{"compound": "F6H3N", "space_group": "P21", "method": "the Bethe-Salpeter equation for an X-ray absorption spectrum (on r²SCAN's bands)", "X-ray absorption cross section at the first maximum of the nitrogen K edge from the Bethe–Salpeter equation [Mb]": 25.259}
{"compound": "CNOF5", "space_group": "Cm", "method": "the Bethe-Salpeter equation for an X-ray absorption spectrum (on r²SCAN's bands)", "X-ray absorption cross section at the first maximum of the nitrogen K edge from the Bethe–Salpeter equation [Mb]": 8.187}
{"compound": "NH4OF5", "space_group": "C2", "method": "the Bethe-Salpeter equation for an X-ray absorption spectrum (on r²SCAN's bands)", "X-ray absorption cross section at the first maximum of the nitrogen K edge from the Bethe–Salpeter equation [Mb]": 17.374}
{"compound": "F4H3NO2", "space_group": "C2/m", "method": "the Bethe-Salpeter equation for an X-ray absorption spectrum (on r²SCAN's bands)", "X-ray absorption cross section at the first maximum of the nitrogen K edge from the Bethe–Salpeter equation [Mb]": 15.059}